{"formula": "isolated slab with 7 metal-atom layers built from bulk ferroelectric Pca21 ZrO₂ in the (011) orientation", "case": "bare slab, polar direction along c", "xc": "r2SCAN+rVV10", "remark": "not checked against measurements; it may have no barrier to the lower form; only metastable", "mean bond length in cation layer 7 (counted from the polarization's positive face) [Å]": 2.093}